Simulation summary

ordered Cd0.2Hg0.2Zn0.6Te [Cm], uniaxial ε_[001] = +3%, ε_⊥ = 0
functional: PET-OMat-S (machine-learned potential)
total energy per atom referenced to zero strain: 4.680 meV per atom
longitudinal stress in uniaxial tension (+) or compression (−): 1.535 GPa

Ca7La [P-6m2], -2% biaxial strain in the (0001) plane
functional: r2SCAN
D(E) averaged from about 0.2 eV below to about 0.2 eV above E_F: 1.386 states/eV per atom
total energy per atom referenced to zero strain: 5.412 meV per atom
half-trace of the in-plane stress tensor (compression negative): -1.006 GPa

ReMoS4 [R3m], under 1.5 GPa
functional: LDA
D(E) averaged from about 0.2 eV below to about 0.2 eV above E_F: 0.674 states/eV per atom

TaVO4 [I41md]
functional: LAK
remark: doubtful: it includes the strain energy of another functional's geometry
formation enthalpy: -3.09 eV/atom

orthorhombic MgSiN2 [Pna21], +3.6% shear strain between [001] and [010]
functional: MACE-MPA-0 (machine-learned potential)
total energy per atom referenced to zero strain: 5.086 meV per atom
shear stress τ: 4.173 GPa

Eu2GeP2 [Ibam]
functional: PBE+U
net spin moment: 2.86 μB per atom

W2VTiN2 [C2221], under biaxial strain of -1% in the (001) plane
functional: PBE
V/N: 11.5 Å3/atom

ordered Hf0.5Ti0.5VO4 [Pm], under 8 GPa
functional: rSCAN
net spin moment: 0.17 μB per atom

ordered Hf0.75Zr0.25O2 [Pmm2], under 6 GPa
functional: LDA
V/N: 10.3 Å3/atom

Cu2LaGe2 [I4/mmm]
functional: PBEsol
V/N: 17.6 Å3/atom

ordered CuGa0.5Al0.5O2 [P-3m1], under biaxial strain of -3% in the (0001) plane
functional: r2SCAN
remark: doubtful
orientationally averaged effective hole mass (harmonic average): 1.857 m_e

ReMo3S8 [Imm2], -1.5% [100] uniaxial strain
functional: PBE+D3(BJ)
V/N: 17.0 Å3/atom

cubic STO
functional: PET-OMAD-S (machine-learned potential)
ΔE (vs. P4mm phase): 0.33 meV per atom

WNbS2Te2 [P-6m2], under biaxial strain of -1.2% in the (0001) plane
functional: rev-vdW-DF2
a: 3.373 Å
c-axis length: 13.12 Å
mass density: 7.660 g cm⁻³
average nearest-neighbor distance: 2.607 Å
min. W–1NN distance: 2.725 Å
maximum distance from W to its first-shell neighbors: 2.725 Å

Nb2SiN [P4/mmm], +0.75% [110]/[001] shear strain
functional: PBEsol
D(E) averaged from about 0.2 eV below to about 0.2 eV above E_F: 0.605 states/eV per atom
average v_F: 5.526 10⁵ m/s
total energy per atom referenced to zero strain: 0.154 meV per atom
shear stress τ: 0.488 GPa

In3Sc2YN6 [Cm], under biaxial strain of -2.4% in the (001) plane
functional: PBE
remark: doubtful
electron effective mass: 0.22 m_e